- thermal Rh ALD on Rh(211) (Rh(acac)3 + N2H4), doses: 10 Pa for 2 s then 100 Pa for 10 s, with 5 s purges, acac: acetylacetonate: a mean-field microkinetic model on rev-vdW-DF2 (worse than guessing on published processes) (remark: this model missed its lab check; every site acts as a step edge in the model; the model has no sink for the precursor's carbon, so any that stays limits growth; the precursor may go on decomposing, so the real window may end far lower; the film may be impure; the window has gaps) T_low of the atomic layer deposition window, scanned from 50 to 400 °C 225 °C
- thermal ALD of Mo on Mo(321) from MoCp(CO)2(NO), then O2, then H2, doses: 10 Pa for 2 s then 100 Pa for 10 s then 100 Pa for 10 s, with 5 s purges: a mean-field microkinetic model on RPBE//rev-vdW-DF2 (worse than guessing on published processes) (remark: this model missed its lab check; every site acts as a step edge in the model; the model has no sink for the precursor's carbon, so any that stays limits growth; saturation is unsure, as dense layers rebuild the surface; near this end, may be a numerical spike; near this end, the outcome rests on a by-product's vapour pressure, which is very unsure) T_low of the atomic layer deposition window, scanned from 50 to 400 °C 325 °C
- three-step thermal ALD of Ir on Ir(111) ([Ir(cod)(EtCp)] → O2 → H2), doses: 10 Pa for 2 s then 100 Pa for 10 s then 100 Pa for 10 s, with 5 s purges, cod: 1,5-cyclooctadiene: a mean-field microkinetic model on r2SCAN+rVV10//rev-vdW-DF2 (worse than guessing on published processes) (remark: this model missed its lab check; the model has no sink for the precursor's carbon, so any that stays limits growth) T_low of the atomic layer deposition window, scanned from 50 to 400 °C 325 °C
- thermal ALD of Ru on Ru(0001) from Ru(EtCp)(dmpd), then O2, then H2, doses: 10 Pa for 2 s then 100 Pa for 10 s then 100 Pa for 10 s, with 5 s purges, dmpd: 2,4-dimethylpentadienyl: a mean-field microkinetic model on rev-vdW-DF2 (worse than guessing on published processes) (remark: this model missed its lab check; the model has no sink for the precursor's carbon, so any that stays limits growth; rests on which adsorbates are assumed to crowd each other; the precursor may go on decomposing, so the real window may end far lower; the film may be impure) T_low of the atomic layer deposition window, scanned from 50 to 400 °C 200 °C